Computed values

NbSe2, neutral Se-on-Nb antisite in a sheet, supercell size: 36 atoms, chemical potential limit: Se-rich | DFT (PBE) | energy of formation 0.99 eV
ClMg2P (P3m1, no. 156), neutral P-site vacancy, 36 atoms per supercell, pure elements as reference | MACE-MPA-0 (machine-learned potential) | energy of formation 3.32 eV
B3NP2 (Imm2, no. 44), neutral P-on-B antisite (next to 2 N), 30 atoms per supercell, pure elements as reference | DFT (PBEsol) | energy of formation 1.68 eV
LaCuOS (P4/nmm), neutral La vacancy, 32-atom cell, from the pure elements | DFT (PBEsol) | energy of formation 9.47 eV